DFT results

Sn3Pd4RhSr2 (P-4m2) by DFT-r2SCAN => N_4d(EF) of Sr in states/(eV·Sr atom) 0.48, N_4d(EF) of Rh in states/(eV·Rh atom) 2.01, N_4d(EF) of Pd in states/(eV·Pd atom) 0.42, N_5s(EF) of Sn in states/(eV·Sn atom) 0.083, N_5p(EF) of Sn in states/(eV·Sn atom) 0.65